rev-vdW-DF2 gives the sublimation 1/2 Al2(dmap)2(Me)4(s) → AlC7H18NO(g) (molecular crystal, space group P21/c, 4 formula units per primitive cell, hypothetical packing copied from the In analogue, an ordered model of a disordered crystal) (remark: this method missed its lab check on differences between like compounds; this functional's sublimation energies depend on the pseudopotentials) a magnitude of the static lattice energy (vibrations neglected) of 123.0 kJ/mol and a ΔH_sub(298 K) estimated as ΔE_static − 2RT of 118.1 kJ/mol.
optB88-vdW//rev-vdW-DF2 gives the SiH3CH3_ads → CH3_ads + SiH3_ads step on the Ru/Si-terminated surface of CsCl-type RuSi(110) (remark: not checked against measurements) a reaction energy with each species adsorbed separately of 0.63 eV.
optB88-vdW//rev-vdW-DF2 predicts that c-[C(CHCH)CHCHCHCH]* + O* → c-[C(CHC)CHCHCHCH]* + OH* on Ir(111) (remark: not checked against measurements) has a reaction energy with each species adsorbed separately of 0.35 eV.
ωB97M-V/C-PCM//B3LYP-D4 with no outer waters predicts that the displacement of 2 H2O from aqueous [Sc(H2O)7]³⁺ by one H2PO4⁻ anion to form [Sc(H2PO4)(H2O)5]²⁺ (ligand, in any protonation state: phosphate) (remark: the same calculation in ωB97M-V/SMD missed its lab check) has a log K for binding at 25 °C of 18.2.
PBEsol predicts that the asymmetric 52.2° grain boundary (3 -4 0)/(2 -11 10) (Σ75) in bcc Mo (remark: not checked against measurements) has a grain boundary energy of 1.98 J/m².
r2SCAN gives hcp Ru(11-20) under a thin melt-quenched SiO2 layer deposited with about 4 extra O atoms per nm² (film areal density 41×10¹⁴ cm⁻², averaged over 2 structural models, A = 80 Å²) (remark: a learned potential made the layer) a mean Ru-O bond length between added atoms and substrate of 2.12 Å.
PBEsol predicts that a single Ni atom adsorbed on W(100) (remark: the same calculation in r2SCAN+rVV10 missed its lab check on metal adatoms) has an atomic adsorption energy with respect to the isolated atom (negative means binding) of -5.903 eV.
binary-encounter-Bethe (BEB) theory on Hartree-Fock orbitals with an ωB97M-V threshold gives gaseous Mn(CO) (name: carbonylmanganese) (remark: not checked against measurements; Hartree-Fock's electronic state may differ from DFT's) a total electron-impact ionization cross section at 50 eV of 6.73 Å², a total electron-impact ionization cross section at 70 eV of 6.82 Å², a total electron-impact ionization cross section at 100 eV of 6.54 Å², a total electron-impact ionization cross section at 200 eV of 5.30 Å², a total electron-impact ionization cross section at 500 eV of 3.28 Å² and a total electron-impact ionization cross section at 1000 eV of 2.05 Å².
r2SCAN-D4//ωB97X-D3(BJ) predicts that the gas-phase DEA reaction GeI4 + e⁻ → GeI3⁻ + I (remark: not checked against measurements) has a thermodynamic threshold energy at 0 K of -1.47 eV.
PBE0-D3(BJ)//ωB97X-D3(BJ) predicts that the gas-phase dissociative ionization e⁻ + AlH3(NMe3) → AlH3⁺ + NMe3 + 2 e⁻ (remark: not checked against measurements) has a thermodynamic threshold energy at 0 K of 11.59 eV.
PBEsol predicts that CaIrIn4 [Pmma] (r2SCAN structure, axes b < c < a) has an average Fermi velocity of 7.12 ×10⁵ m/s.
optB88-vdW//rev-vdW-DF2 predicts that H2 adsorbed on Ru(0001) precovered with 1.9 dmpd per nm² (1.59 nm² cell, dmpd: 2,4-dimethylpentadienyl) (remark: the same calculation in rev-vdW-DF2 missed its lab check on clean surfaces; an adsorbed state may be short-lived) has an Ead (negative = bound) of -0.18 eV.
PBEsol predicts that the point defect Pb_C in β-SiC (uncharged) has a d(Pb–Si) for the 4 closest Si atoms of 2.31 Å and a k_stretch(Pb–Si) for the 4 nearest Si atoms of 16.0 eV/Å².
HISS gives an O₂Si≡Si• centre near the SiO2/Si(001) interface, model 2 (0.9 Å into the amorphous SiO2 from interface 1, total charge 0, reaction: Si• + H2 → Si-H + H) (remark: one path at one site in one model; an end point may not be fully relaxed; the same calculation in HSE06 missed its lab check) an EIS − E(DB⁰) − E(H2, gas) of -0.01 eV, an ETS relative to neutral DB + H2(g) of 0.81 eV, a final-state energy on the reaction path, measured from the unreacted neutral dangling bond and isolated H2 of 0.72 eV and a reaction energy from isolated reactants to isolated products of 0.71 eV.
r2SCAN+rVV10 gives the reaction Hacac → acac* + H* (by O-H scission, opening one of the surface's Si-O bonds; Hacac = acetylacetone (enol)) on methylated amorphous SiO2 (a model of SiOCH), with 2.8 Si-CH3 and 1.4 OH per nm² (1.45 nm² cell) (remark: one patch of a glass that a learned potential made; the slab may have a lower form) a net Bader charge of the reacting Si atom at the TS of 3.35 e and a net Bader charge of the reacting H atom at the TS of 0.68 e.
r2SCAN+rVV10 predicts that one V atom on free-standing pristine monolayer 1H-WSe2 (remark: this method missed its lab check; the top is a crossing of two electronic states) has a relative energy of the permeation transition state (reference: isolated atom) of -0.13 eV and an energy relative to bulk V at the transition state for passing through of 4.78 eV.